SrY₂O₄ in Fd3̄m, No. 227, Ca replacing Y, 1 out of 8 / DFT-PBEsol / substitution energy E_sub: 4.0 eV
(110)-oriented Ti₃MoCu₂ surface in P4/mmm, No. 123, 6.7 Å thick film / DFT (LDA) (remark: doubtful: it includes the strain energy of another functional's geometry) / E_surf: 2.3 J m⁻²
AlP₃, slab cut parallel to the (101̄1) plane, approximately 10 Å thick, with In on the outermost Al sites / BEEF-vdW / electron affinity: 4.1 eV
Mg3Cd4S4Se3 in P1, neutral Se vacancy (next to 3 Cd and 1 Mg), 28-atom cell, from the pure elements / DFT (LDA) (remark: doubtful: it includes the strain energy of another functional's geometry) / defect formation enthalpy ΔHf: 3.4 eV
ZrP in R3m, neutral Zr interstitial, 28-atom cell, P-rich / SG4 (remark: doubtful: it includes the strain energy of another functional's geometry) / defect formation enthalpy ΔHf: 6.0 eV
Rb₂BaCd₂Se₃S in Cm, No. 8 / PET-MAD-S 1.6 (machine-learned potential) / θD from the mean sound velocity: 155.8 K
B3 AlSb / DD-RSH-CAM / theoretical largest gap near EF: 1.787 eV / theoretical HOMO-LUMO energy gap ΔEHL: 1.787 eV; vs measured: band gap 1.6 eV (sphalerite, 298 K)
Zr₂Ti₄CrN₇ in I4/mmm, No. 139, vanadium replacing Ti (site 2 of 2), x_V = 12.5% / DFT (r2SCAN) (remark: not the ground state) / density of states N(E) averaged over approximately EF ± 0.4 eV: 0.379 states/eV per atom / spin polarisation near the Fermi level: 0.35 % / total spin moment per cell: 6.715 μB / largest on-site spin moment: 2.558 μB